First-principles data

r2SCAN0 run on BaGaTaO5 (C2/c), Pb substituting for Ga, 1 in 4 finished: calculated E_gap (HOMO-LUMO) = 2.037 eV, total spin magnetic moment of the cell = 1 μ_B, maximum local spin moment = 0.185 μ_B